Computed values

Q: What does DFT (LDA) give for CoGaGe (Pnma)?
A: The heat of formation is -0.23 eV/atom.

Q: What does DFT (LDA) give for V_Si (q = 0) in Zr2PdSi2 (Immm) (35-atom cell)?
A: The average DOS within approximately ±0.4 eV of the Fermi level is 0.657 states/eV per atom.

Task: estimate the DFT (r2SCAN) result for ordered WTe1.5Se1.5 (P-1) (remark: doubtful: it includes the strain energy of another functional's geometry).
Answer: heat of formation -0.08 eV/atom

Q: What does MVS give for Lu2Cu2SrPbSe6 (Amm2)?
A: The calculated Eg is 1.77 eV.

Q: What does DFT (LDA) give for Sn5S6Se4 (C2/m) (remark: doubtful: it includes the strain energy of another functional's geometry)?
A: The heat of formation is -0.41 eV/atom.

Q: What does DFT (r2SCAN) give for the (10-11) surface of Ta6Co7 (R-3m) (4.1 Å film)?
A: The surface energy σ is 3.18 J/m^2.

Task: estimate the mTASK result for a sheet of MgMn2O8 (P-3m1) (1 layer).
Answer: VBM depth below vacuum 8.86 eV

Task: estimate the DFT (r2SCAN) result for a (11-20) slab of GdAl2Si2 (P-3m1) (6.3 Å film).
Answer: vacuum work function 4.00 eV

Q: What does hybrid DFT (HSE06) give for a (110) slab of Pt3Cu2 (P4/m) (12.9 Å film) (remark: doubtful: it includes the strain energy of another functional's geometry)?
A: The surface energy σ is 1.92 J/m^2.

Q: What does HISS give for a (001) slab of Nb5In2 (C2/m) (14.7 Å film)?
A: The average DOS within approximately ±0.2 eV of the Fermi level is 0.695 states/eV per atom.

Task: estimate the DFT (r2SCAN) result for the (100) surface of orthorhombic LuFeO3 (Pnma) (11.0 Å film).
Answer: largest local magnetic moment (spin contribution) 4.054 μ_B

Q: What does hybrid DFT (HSE06) give for a (010) slab of PbSnSSe (Cm) (6.3 Å film)?
A: The calculated minimum vertical band gap is 1.229 eV.

Q: What does hybrid DFT (HSE06) give for Ga_Mo (6-fold site) in Mo3B2 (P4/mbm) (1 in 18)?
A: The energy of substitution is 2.23 eV.

Q: What does vdW-DF2 give for Ba_Sr (site 1 of 2) in SrSn3 (R-3m) (1 in 8)?
A: The average DOS within approximately ±0.4 eV of the Fermi level is 0.459 states/eV per atom.

Q: What does DFT (r2SCAN) give for Pb_Nb (site 1 of 3) in TaNb6C2N5 (P-6m2) (16.7% Pb)?
A: The average DOS within approximately ±0.4 eV of the Fermi level is 0.377 states/eV per atom.

Q: What does DFT (LDA) give for the (110) surface of Li2CdGeS4 (Pmn21) (10.2 Å film)?
A: The conduction band minimum below the vacuum level is 3.63 eV.

Task: estimate the DFT (r2SCAN) result for V_P (q = 0) (next to 3 Hf and 6 Os) in HfOsP (P31m) (27-atom cell, from the pure elements).
Answer: E_f 0.85 eV

Q: What does DFT-PBEsol give for Pd8Te7Cl (P-3m1) (far pair) (remark: doubtful)?
A: The defect–defect interaction energy (negative if attractive) is 0.156 eV.

Task: estimate the DFT (r2SCAN) result for a (010) slab of Ge9C (Cm) (7.7 Å film).
Answer: surface energy σ 1.01 J/m^2

Q: What does hybrid DFT (HSE06) give for the (110) surface of chalcopyrite ZnSnN2 (I-42d) (6.7 Å film)?
A: The conduction band minimum below the vacuum level is 4.50 eV.

Task: estimate the MS-PBEl result for a (10-10) slab of Y3RuGa3Ge2 (P-62m) (11.9 Å film).
Answer: average DOS within approximately ±0.2 eV of the Fermi level 0.466 states/eV per atom

Task: estimate the DFT (r2SCAN) result for brannerite-type UTi2O6.
Answer: calculated Eg 0.57 eV

Task: estimate the hybrid DFT (HSE06) result for a (100) slab of Mn2Fe (C2/m) (17.3 Å film) (remark: doubtful: it includes the strain energy of another functional's geometry).
Answer: surface energy σ 3.35 J/m^2

Q: What does DFT (r2SCAN) give for V_Al (q = 0) (site 3 of 4) in ZrCu4Al8 (Immm) (26-atom cell)?
A: The mean outward relaxation of the nearest neighbours around the defect is -0.081 Å and the maximum displacement of a host atom from its unrelaxed position is 0.394 Å.

Task: estimate the hybrid DFT (HSE06) result for a (11-20) slab of CuH (P6_3mc) (8.5 Å film).
Answer: calculated minimum vertical band gap 2.000 eV

Q: What does hybrid DFT (HSE06) give for Cl_O in LaOH (R-3m) (1 in 8)?
A: The a is 4.140 Å, the c lattice constant is 19.90 Å, the ⟨dNN⟩ (dopant site, 4-fold coordination) is 2.732 Å and the ΔV/V (per-atom volumes) is 5.137 %.

Q: What does r²SCAN+D3(BJ)-ATM give for ScZnSn (Pnma)?
A: The heat of formation is -0.50 eV/atom.

Q: What does DFT-PBEsol give for Zr2CSi (Pmn21)?
A: The mean atomic volume is 15.0 A^3/atom.

Task: estimate the DFT-PBEsol result for Au2AgIn2Sn (P-4m2).
Answer: mean atomic volume 22.6 A^3/atom

Task: estimate the DFT (r2SCAN) result for a (100) slab of Ba3Al2Sn2 (Immm) (9.1 Å film).
Answer: calculated Eg 0.00 eV

Experimentally, YVO4 (I41/amd) has a band gap of 3.8 eV.
Task: estimate the HSEsol result for YVO4 (I4_1/amd).
Answer: calculated largest Eg near the Fermi energy 4.374 eV and calculated energy of the lowest unoccupied state relative to the highest occupied state 4.374 eV

Task: estimate the HISS result for the (101) surface of Cr2CoB2 (P4/mbm) (6.5 Å film).
Answer: average DOS within approximately ±0.2 eV of the Fermi level 0.161 states/eV per atom, spin polarisation near the Fermi level 11.21 % and largest local magnetic moment (spin contribution) 3.501 μ_B